Crystal & Space group & Method & Formation enthalpy [eV atom⁻¹] \\
\hline
Ta4SnC2As & P-6m2 & rev-vdW-DF2 & -0.50 \\
ZrAgSe2 & P-3m1 & r2SCAN & -1.00 \\
VLiRbKTe4 & I-4 & SCAN+rVV10 & -0.73 \\
Sn5Te & C2/m & HSE06 & 0.13 \\
ordered AlSb0.75As0.25 & P21 & r²SCAN+D4 & -0.18 \\
SnPbSeTe & C2/m & r2SCAN & -0.45 \\
Cd4MgSe5 & R-3m & r2SCAN & -0.81 \\
ordered MoSn1.5Si0.5 & Fmm2 & HSE06 & 0.07 \\